First-principles data

Q: What does r²SCAN give for Rh3Ga4 (R-3m)?
A: The hyperbolic window width is 0.00 eV and the mean imaginary dielectric constant ε₂ due to interband transitions at wavelengths of 800 to 2500 nm is 23.

Q: What does r2SCAN+U give for Li₃Mn₃Ti₂O₁₀ (P1̄, #2)?
A: The Néel temperature is 56 K, the MFA critical temperature Tc is 166 K, the θCW is 52 K, the magnon energy bandwidth is 34 meV and the highest magnon speed is 3.8 km/s.

Q: What does r²SCAN give for Hf₂FeAg (P4/mmm, #123)?
A: The bulk resistivity times mean free path along the axis where the product is largest is 20.6 ×10⁻¹⁶ Ω m².

Q: What does r²SCAN give for LaIrGaN (P4/nmm)?
A: The average volume per atom is 17.5 Å³ per atom.

Task: estimate the r²SCAN result for Sc₂HfNi (Cmcm, #63).
Answer: hyperbolic window width 0.00 eV and mean imaginary dielectric constant ε₂ due to interband transitions at wavelengths of 800 to 2500 nm 35

Q: What does r2SCAN+U give for KVP₄O₁₂ (C2/m, #12)?
A: The magnetization is 0.087 T.

Task: estimate the r²SCAN result for SrCuPuO₅ (C2/c, #15).
Answer: Cu-site μ_spin magnitude (incl. SOC) 0.28 μB, Pu-site μ_spin magnitude (incl. SOC) 1.34 μB and total spin magnetization with SOC 0.93 μB per formula unit

Task: estimate the r²SCAN result for Ti₄CoRh (P4/mmm, #123).
Answer: relative change in magnetic moment per unit volumetric strain, (dM/M)/(dV/V) 2.38 and bulk modulus −V(∂P/∂V) 155 GPa

Q: What does r²SCAN give for LaAgAl₂Si (Imm2, #44)?
A: The n(Al 3p) per atom summed over filled states is 2.2, the occupied Al 3p band center relative to the Fermi level is -3.70 eV, the n(Si 3p) per atom summed over filled states is 3.0 and the occupied Si 3p band center relative to the Fermi level is -3.64 eV.

Task: estimate the r²SCAN result for Sc₂NiP (Amm2, #38) (remark: metallic, and in good metals electrons carry most of the heat).
Answer: B/G 1.65, longitudinal acoustic velocity 6.91 km/s, transverse acoustic velocity 4.00 km/s, average sound speed v_avg 4.44 km/s, Debye temperature TD 517 K and minimum phonon thermal conductivity 1.3 W/(m K)

Task: estimate the r²SCAN result for Rb3VO3S (P21/m).
Answer: n(Rb 4p) per atom summed over filled states 6.0, centre of gravity of the occupied Rb 4p states with respect to the top of the valence band -9.69 eV, n(V 3d) per atom summed over filled states 3.1, centre of gravity of the occupied V 3d states with respect to the top of the valence band -2.92 eV, n(O 2p) per atom summed over filled states 4.9 and centre of gravity of the occupied O 2p states with respect to the top of the valence band -2.14 eV

Q: What does r²SCAN give for ScRu₄ZnGa₂ (P4/mmm, #123)?
A: The relative change in magnetic moment per unit volumetric strain, (dM/M)/(dV/V) is 2.51 and the bulk modulus −V(∂P/∂V) is 192 GPa.

Task: estimate the r²SCAN result for Ta₂Cr₄Zn₃N₃ (C2/c, #15).
Answer: mean Bader charge on tantalum atoms 1.25 e, mean Bader charge on chromium atoms 0.94 e, mean Bader charge on zinc atoms -0.45 e and mean Bader charge on nitrogen atoms -1.64 e

Q: What does r²SCAN give for Ba₉In₃O₂ (P3̄m1, #164)?
A: The average volume per atom is 37.3 Å³ per atom.

Q: What does r²SCAN give for Li₃AuSe₂ (Ibam, #72)?
A: The a-axis electron effective mass is 0.39 m_e, the me*[001] is 0.47 m_e and the me*[010] is 0.54 m_e.

Task: estimate the r²SCAN result for SrCu₂Al₂ (I4/mmm, #139).
Answer: average volume per atom 19.1 Å³ per atom

Q: What does r²SCAN give for SrUN₂ (R3̄m, #166)?
A: The net magnetization is 0.00 Bohr magnetons per atom.

Task: estimate the r²SCAN result for Li2YAsO (P4/mmm).
Answer: mean Bader charge on lithium atoms 0.88 e, mean Bader charge on yttrium atoms 1.89 e, mean Bader charge on arsenic atoms -2.02 e and mean Bader charge on oxygen atoms -1.64 e

Q: What does r²SCAN give for Mn3Rh4Si (I4/mmm)?
A: The Im ε_inter at ħω = 3 eV is 13 and the Im ε_inter at ħω = 5 eV is 10.

Task: estimate the r²SCAN result for NiAu₄Zn₂ (I4/mmm, #139).
Answer: abs. cross section per particle volume (small sphere in water, 400–700 nm) 15 μm²/μm³ and abs. cross section per particle volume (small sphere in water, 700–1350 nm) 3.2 μm²/μm³

Task: estimate the r2SCAN+rVV10 result for C₁₂H₁₄CuN₄O₄ (P2₁, #4).
Answer: C11 32.4 GPa, C12 10.9 GPa, C13 22.4 GPa, C22 15.2 GPa, C23 16.1 GPa and C33 31.9 GPa

Task: estimate the r2SCAN+rVV10 result for CsMnUS₃ (Cmcm, #63).
Answer: N(EF) 0.21 per eV per atom

Task: estimate the r²SCAN result for Y2PdAu (Amm2).
Answer: computed band gap including spin-orbit coupling 0.00 eV

Task: estimate the r²SCAN result for Y₂Si₂O₇ (YDS) (Pnma, #62).
Answer: C44 105 GPa, C55 67.6 GPa and C66 72.4 GPa

Task: estimate the r²SCAN result for Au₅ZnSn (P4/mmm, #123).
Answer: Im ε_inter at ħω = 3 eV 5.9 and Im ε_inter at ħω = 5 eV 5.0

Q: What does r²SCAN give for Sc2IrSi (Amm2)?
A: The avg. Bader vol. (Sc) is 11.3 Å^3, the avg. Bader vol. (Ir) is 29.6 Å^3 and the avg. Bader vol. (Si) is 22.0 Å^3.

Q: What does r²SCAN give for Cu₅Au₅Zn₂ (C2/m, #12)?
A: The Im ε_inter at ħω = 0.5 eV is 105, the Im ε_inter at ħω = 0.75 eV is 46, the Im ε_inter at ħω = 1 eV is 23, the Im ε_inter at ħω = 1.25 eV is 12, the Im ε_inter at ħω = 1.5 eV is 7.1 and the Im ε_inter at ħω = 2 eV is 5.5.

Q: What does r2SCAN+rVV10 give for BiHgO2Br (P21/m)?
A: The mean Bader charge on bismuth atoms is 1.85 e, the mean Bader charge on mercury atoms is 0.98 e, the mean Bader charge on oxygen atoms is -1.15 e and the mean Bader charge on bromine atoms is -0.53 e.

Task: estimate the r2SCAN+rVV10 result for YAsTe (Pnma, #62).
Answer: electron effective mass for density of states calculations 0.33 m_e, effective density of states at the conduction band edge at 300 K 4.9e+18 per cm³, energy separation to the next conduction band 0.00 eV, effective mass of holes 0.37 m_e, hole DOS effective mass 1.4 m_e and 300 K effective density of valence-band states NV 4.3e+19 per cm³

Q: What does r²SCAN give for CaRh2GaGe (I4mm)?
A: The modulus of rigidity is 50.4 GPa, the Young's modulus is 131 GPa, the Poisson ratio (ν) is 0.30, the volumetric mass density is 7.17 g/cm^3, the bulk modulus −V(∂P/∂V) is 106 GPa and the elastic anisotropy index Aᵁ is 0.28.

Q: What does r2SCAN+rVV10 give for C₈H₅NiS₃Se₂ (P2₁, #4)?
A: The electron effective mass for density of states calculations is 9.4 m_e, the effective density of states at the conduction band edge at 300 K is 7.2e+20 per cm³, the gap to the next-higher conduction band in the same spin channel is 0.00 eV, the effective mass of holes is 6.2 m_e, the hole DOS effective mass is 5.0 m_e and the 300 K effective density of valence-band states NV is 2.8e+20 per cm³.

Task: estimate the r²SCAN result for Sr₂Au₆ZnGe (C2/m, #12).
Answer: average volume per atom 23.1 Å³ per atom